First-principles data

oxygen vacancy near the a-La2O3/a-SiO2 interface, 3.3 Å from interface 1 in a-SiO2, coordinated by 2 Si; HISS (remark: one site in one model; shallow levels aren't counted); stable charge with the Fermi level at the VBM of amorphous La2O3: 2 e; stable charge with the Fermi level at the CBM of amorphous La2O3: -2 e